Simulation summary

| formula | symmetry | functional | r2SCAN electronic dielectric constant |
|---|---|---|---|
| NaSe$_2$Tb | R$\bar{3}$m | r2SCAN meta-GGA | 5.47 |
| AgAsO$_4$ | C2/c | r2SCAN meta-GGA | 4.97 |
| Ca$_2$Ge$_5$Li$_2$O$_{13}$ | P$\bar{1}$ | r2SCAN meta-GGA | 2.91 |
| Ag$_2$S$_4$W | I$\bar{4}$2m | r2SCAN meta-GGA | 6.16 |